Relaxed structures from a DFT study of the reaction Mg-O-H* + ZrCl4 → Mg-O-ZrCl3* + HCl (next cycle's ligand exchange; following O-H* + MgCp2 → O-Mg(C5H5)* + CpH and then O-Mg(C5H5)* + H2O → O-Mg(OH)* + CpH; the grafted Mg is bonded to two O and one OH of the surface) on α-cristobalite SiO2(101) with 4.9 single silanols per nm²

They can include metastable forms, forms that only their symmetry keeps from distorting, and reference structures, such as a clean host or a free molecule. Many lattices were held, and may come from another functional. Learned potentials proposed many of the starting structures, and made any amorphous part.

A slab (3 Cl, 15 H, 1 Mg, 65 O, 32 Si and 1 Zr atoms), relaxed in r2SCAN+rVV10 with the first 40 atoms held:
117
Lattice="12.8567 0 0 -2.0524 12.6918 0 0 0 27.5" pbc="T T F"
H 7.08 2.814 6
H 3.353 5.987 6
H -0.375 9.16 6
H 8.755 12.333 6
H 1.73 0.184 6.474
H 10.859 3.357 6.474
H 7.132 6.53 6.474
H 3.405 9.703 6.474
O 5.86 1.102 7.332
O 2.133 4.275 7.332
O 11.262 7.448 7.332
O 7.535 10.621 7.332
Si 6.589 2.542 7.355
Si 2.862 5.715 7.355
Si -0.866 8.888 7.355
Si 8.264 12.061 7.355
Si 2.254 0.294 7.843
O 9.266 0.518 7.774
Si 11.383 3.467 7.843
O 5.539 3.691 7.774
Si 7.656 6.64 7.843
O 1.812 6.864 7.774
Si 3.929 9.813 7.843
O 10.942 10.037 7.774
O 0 2.816 7.898
O 9.129 5.989 7.898
O 5.402 9.162 7.898
O 1.675 12.335 7.898
Si 5.232 0.017 8.345
O 2.383 1.84 8.29
Si 1.505 3.19 8.345
O 11.512 5.013 8.29
Si 10.634 6.363 8.345
O 7.785 8.186 8.29
Si 6.907 9.536 8.345
O 4.058 11.358 8.29
O 7.806 2.577 8.414
O 4.078 5.75 8.414
O 0.351 8.923 8.414
O 9.48 12.096 8.414
Si 9.103 1.721 8.848
Si 5.377 4.898 8.838
O 10.41 2.669 8.869
O 6.683 5.846 8.867
Si 1.651 8.066 8.858
O 2.956 9.02 8.863
Si 10.778 11.236 8.86
O -0.775 12.194 8.866
O 5.302 0.636 9.838
O 10.673 6.974 9.837
O 6.921 10.189 9.823
O 1.532 3.766 9.86
O 8.861 1.159 10.343
O 5.147 4.318 10.322
O 1.472 7.483 10.351
O 10.559 10.677 10.358
O 1.736 11.613 11.149
Si 4.544 0.331 11.22
O 5.517 8.457 11.204
O 0.038 2.131 11.296
Si 0.875 3.52 11.316
O 9.251 5.294 11.272
Si 10.044 6.709 11.297
Si 6.28 9.879 11.264
O 3.553 1.556 11.561
O 9.007 7.906 11.625
O 5.218 11.053 11.644
O -0.103 4.75 11.663
Si 5.685 4.511 11.831
Si 9.36 1.328 11.871
Si 1.956 7.713 11.886
Si 11.068 10.83 11.895
O 10.809 0.648 12.045
O 7.14 3.836 11.984
O 3.433 7.079 12.102
O -0.319 10.212 12.061
O 9.492 2.869 12.329
O 5.818 6.059 12.259
O 2.071 9.268 12.264
O -1.72 12.39 12.335
O 5.66 0.354 12.446
Si 12.338 1.064 12.379
Si 8.657 4.258 12.362
O 11.201 6.713 12.42
Si 4.977 7.439 12.358
O 7.442 9.907 12.384
Si 1.214 10.647 12.399
O 2.033 3.459 12.46
Si 3.417 2.681 12.709
Si 5.001 12.214 12.728
O 8.288 0.539 12.806
O 4.64 3.725 12.78
Si -0.311 5.887 12.81
O 0.923 6.925 12.84
Si 8.759 9.034 12.76
O 10.025 10.033 12.848
O 12.471 1.819 13.82
O 8.773 5.014 13.794
O 5.2 8.151 13.808
O 1.446 11.396 13.76
O 3.486 1.829 14.125
H 6.104 8.117 14.155
O 8.383 8.326 14.176
O 4.598 11.624 14.207
H -0.586 4.252 14.299
O -0.453 5.205 14.267
Mg 4.648 0.004 14.443
H 8.786 7.467 14.355
H 4.719 10.681 14.382
H 12.429 1.283 14.616
H 8.602 4.475 14.581
H 3.623 2.392 14.913
Cl 8.181 2.615 15.857
O 5.301 0.791 16.056
Cl 4.51 3.96 16.369
Zr 6.055 2.206 16.913
Cl 6.239 1.761 19.224

A slab (3 Cl, 15 H, 1 Mg, 65 O, 32 Si and 1 Zr atoms), relaxed in r2SCAN+rVV10 with the first 40 atoms held:
117
Lattice="12.8567 0 0 -2.0524 12.6918 0 0 0 27.5" pbc="T T F"
H 7.08 2.814 6
H 3.353 5.987 6
H -0.375 9.16 6
H 8.755 12.333 6
H 1.73 0.184 6.474
H 10.859 3.357 6.474
H 7.132 6.53 6.474
H 3.405 9.703 6.474
O 5.86 1.102 7.332
O 2.133 4.275 7.332
O 11.262 7.448 7.332
O 7.535 10.621 7.332
Si 6.589 2.542 7.355
Si 2.862 5.715 7.355
Si -0.866 8.888 7.355
Si 8.264 12.061 7.355
Si 2.254 0.294 7.843
O 9.266 0.518 7.774
Si 11.383 3.467 7.843
O 5.539 3.691 7.774
Si 7.656 6.64 7.843
O 1.812 6.864 7.774
Si 3.929 9.813 7.843
O 10.942 10.037 7.774
O 0 2.816 7.898
O 9.129 5.989 7.898
O 5.402 9.162 7.898
O 1.675 12.335 7.898
Si 5.232 0.017 8.345
O 2.383 1.84 8.29
Si 1.505 3.19 8.345
O 11.512 5.013 8.29
Si 10.634 6.363 8.345
O 7.785 8.186 8.29
Si 6.907 9.536 8.345
O 4.058 11.358 8.29
O 7.806 2.577 8.414
O 4.078 5.75 8.414
O 0.351 8.923 8.414
O 9.48 12.096 8.414
Si 9.107 1.72 8.844
Si 5.381 4.896 8.846
O 10.408 2.675 8.866
O 6.681 5.852 8.865
Si 1.652 8.065 8.86
O 2.952 9.025 8.862
Si 10.777 11.233 8.851
O -0.777 12.194 8.864
O 5.319 0.641 9.832
O 10.64 7.017 9.819
O 6.87 10.206 9.822
O 1.512 3.775 9.863
O 8.904 1.123 10.33
O 5.208 4.307 10.339
O 10.556 10.61 10.318
O 1.488 7.48 10.354
Si 4.518 0.426 11.199
O 9.194 5.371 11.248
O 5.437 8.545 11.249
O 1.663 11.734 11.193
O -0.033 2.24 11.349
Si 0.843 3.596 11.326
Si 9.973 6.792 11.268
Si 6.23 9.949 11.277
O 3.574 1.704 11.458
O 8.948 7.994 11.609
O -0.083 4.869 11.661
O 5.198 11.151 11.69
Si 9.405 1.368 11.848
Si 11.061 10.847 11.841
Si 5.705 4.556 11.86
Si 1.955 7.764 11.89
O -0.338 10.2 12.047
O 10.83 0.678 12.12
O 7.162 3.921 12.129
O -1.669 12.432 12.108
O 9.554 2.932 12.186
O 5.799 6.119 12.217
O 3.409 7.119 12.169
O 2.082 9.344 12.161
O 5.616 0.445 12.445
Si 12.382 1.075 12.39
Si 8.714 4.302 12.372
O 11.137 6.812 12.385
Si 4.958 7.491 12.4
O 7.402 9.987 12.383
Si 1.179 10.672 12.364
O 2.009 3.524 12.476
Si 3.404 2.755 12.675
Si 8.727 9.13 12.75
Si 4.989 12.346 12.733
O 8.275 0.668 12.794
O 4.643 3.766 12.801
Si -0.37 6.016 12.778
O 0.883 7.024 12.846
O 10.002 10.112 12.814
O 1.382 11.387 13.772
O -0.178 1.637 13.88
O 8.935 4.909 13.857
O 5.231 8.14 13.856
O 3.459 1.829 14.06
H 9.838 4.903 14.204
O -0.75 5.358 14.214
H 6.135 8.094 14.199
O 8.351 8.466 14.183
O 4.538 11.904 14.255
Mg 4.65 0.083 14.409
H -0.033 0.938 14.547
H 2.635 1.704 14.552
H 8.957 7.844 14.595
H -0.089 4.873 14.715
H 4.867 11.137 14.738
Cl -1.368 11.737 15.4
Cl 2.009 8.854 15.529
Zr 0.887 10.938 16.046
O 2.057 12.361 16.17
Cl 0.296 10.438 18.296
